Calculated properties

r2SCAN meta-GGA gives hydrogen at an interstitial site (H_{i}) in Al19Mg3Cu11Te37 (P1, no. 1) a H–host binding energy for a single guest atom of -1.01 eV, a change in cell volume induced by one extra hydrogen atom of 6.4 Å^3 and a change in the cell's net magnetic moment due to a single hydrogen interstitial of 0.00 μB.
r2SCAN meta-GGA gives hydrogen at an interstitial site (H_{i}) in Al20Mg2Ca (Cmcm, no. 63) a H–host binding energy for a single guest atom of 0.80 eV, a change in cell volume induced by one extra hydrogen atom of -7.3 Å^3 and a change in the cell's net magnetic moment due to a single hydrogen interstitial of 0.00 μB.
r2SCAN meta-GGA gives hydrogen at an interstitial site (H_{i}) in Pt2Ge (I4/mmm, no. 139) a H–host binding energy for a single guest atom of -0.76 eV, a change in cell volume induced by one extra hydrogen atom of 4.5 Å^3 and a change in the cell's net magnetic moment due to a single hydrogen interstitial of 0.00 μB.
r2SCAN meta-GGA predicts that hydrogen at an interstitial site (H_{i}) in samarium aluminate (SmAlO3) (Imma, no. 74) (remark: 4f moments left out) has a H–host binding energy for a single guest atom of -3.66 eV, a change in cell volume induced by one extra hydrogen atom of 4.5 Å^3 and a change in the cell's net magnetic moment due to a single hydrogen interstitial of 0.98 μB.
r2SCAN meta-GGA predicts that hydrogen at an interstitial site (H_{i}) in Co3Pa (Pm-3m, no. 221) has a H–host binding energy for a single guest atom of 0.08 eV, a change in cell volume induced by one extra hydrogen atom of 1.0 Å^3 and a change in the cell's net magnetic moment due to a single hydrogen interstitial of -0.73 μB.
r2SCAN meta-GGA gives hydrogen at an interstitial site (H_{i}) in C11b molybdenum disilicide a H–host binding energy for a single guest atom of -1.50 eV, a change in cell volume induced by one extra hydrogen atom of 3.4 Å^3 and a change in the cell's net magnetic moment due to a single hydrogen interstitial of 0.00 μB.
r2SCAN meta-GGA gives hydrogen at an interstitial site (H_{i}) in PtLi2Si3 (P63/mmc, no. 194) a H–host binding energy for a single guest atom of -1.03 eV, a change in cell volume induced by one extra hydrogen atom of 4.2 Å^3 and a change in the cell's net magnetic moment due to a single hydrogen interstitial of 0.00 μB.
r2SCAN meta-GGA predicts that hydrogen at an interstitial site (H_{i}) in InNiY (P-62m, no. 189) has a H–host binding energy for a single guest atom of 0.84 eV, a change in cell volume induced by one extra hydrogen atom of 2.0 Å^3 and a change in the cell's net magnetic moment due to a single hydrogen interstitial of 0.00 μB.